formula; space group; case; method; result; experiment
Co4Pt3Ni; Immm; -; r²SCAN; "a 3.647 angstrom; b 3.791 angstrom; c-axis lattice parameter 14.69 angstrom; crystal density 14.39 g/cc; mean nearest-neighbor separation 2.533 angstrom"; -
trigonal Mg₃Nb₆O₁₁; P3̄m1, no. 164; -; HSE06; "a 6.023 angstrom; c-axis lattice parameter 7.441 angstrom; crystal density 5.729 g/cc; mean nearest-neighbor separation 2.036 angstrom; distance from magnesium to the closest atom in its first coordination shell 1.973 angstrom; largest Mg–ligand distance in the first coordination shell 2.080 angstrom"; a = 6.042, c = 7.466 Å (single crystal, single-crystal X-ray diffraction)
orthorhombic SnPb₃; Pmmn, no. 59; in the unit cell of GePb₃; LDA; N(E) within ~0.2 eV of EF 0.200 states/eV per atom; -
Ir3Fe3Pd; Cmcm; at 3 GPa; r²SCAN; "a 3.847 angstrom; b 25.26 angstrom; c-axis lattice parameter 3.868 angstrom; crystal density 15.03 g/cc; mean nearest-neighbor separation 2.565 angstrom; distance from palladium to the closest atom in its first coordination shell 2.581 angstrom"; -
HfNb3O8; R-3m; -; PBEsol+DMFT; calculated bandgap energy 0.00 eV; -
trigonal V₄Si₂CN; P3̄m1, no. 164; -; HSE06; V/N 10.9 Å3/atom; -
Ir4CoAl5; P4/mmm; -; r²SCAN; E_f -0.98 eV/atom; -
cubic Co₂AlSi; Fm3̄m, no. 225; antiferromagnetic order between adjacent (111) planes; GGA-PBEsol; "N(E) within ~0.4 eV of EF 0.764 states/eV per atom; maximum local spin moment 0.000 Bohr magnetons; ΔE vs. the FM-initialized calculation 31.18 meV per Co atom"; -